Calculated properties

compound  symmetry  system  lab value  theory  remark  result
Li2TiI6  R-3  -  -  rVV10  doubtful  conduction-band effective mass 1.70 mₑ
Hf2NbC2  R-3m  -  -  PET-OMAD-S (machine-learned potential)  -  G_H 118.3 GPa; aggregate Young's modulus Y (VRH) 291.4 GPa; stiffness matrix element C11 351.7 GPa; stiffness matrix element C12 89.29 GPa; stiffness matrix element C13 99.05 GPa; stiffness matrix element C33 352.9 GPa
MgBiSbF12  P1, No. 1  +3% biaxial strain parallel to (001), zero out-of-plane strain  -  r2SCAN+rVV10  -  calculated energy gap 3.54 eV
Mg2Zn2S3Se  P3m1, No. 156  -  -  HSE06  -  atomic volume 22.2 Å³/atom
Ti2NbGe2Si4  C222, No. 21  -  -  PBEsol  -  N(E) within ~0.2 eV of E_F 0.313 states/eV per atom; G_H 129.5 GPa; aggregate Young's modulus Y (VRH) 304.5 GPa; Voigt-Reuss-Hill Poisson ratio ν_VRH 0.175; longitudinal acoustic velocity (polycrystalline average) 7.623 km s⁻¹; shear sound speed (polycrystalline) 4.782 km s⁻¹
cadmium zinc oxide CdZnO2  P6_3/mmc, No. 194  -  -  PBEsol+U  -  calculated smallest valence-to-conduction band gap at the same k-point 0.180 eV
Sr2GeO4  P21/c  -  -  r²SCAN  -  calculated energy gap 4.50 eV
sodium silver lithium antimonide NaAgLiSb  P6_3mc, No. 186  +1% (0001) biaxial strain  -  vdW-DF3-opt1  -  calculated energy gap 0.00 eV
strontium mercury fluoride SrHg3F8  Pm-3m, No. 221  -  -  LDA  -  bulk elastic modulus 119 GPa
β-Mg2SiO4  -  -  formation enthalpy = -2142 kJ/mol (β, 298 K, assessed from calorimetry and phase equilibria)  HSE06  -  heat of formation -2.89 eV per atom
zirconium manganese oxide ZrMn2O6  P-31m, No. 162  10 GPa  -  HSE06  not the ground state  magnetization M 0.67 μB/atom
MgHg4Se5  I-4  -  -  HSE06  -  conduction-band effective mass 0.05 mₑ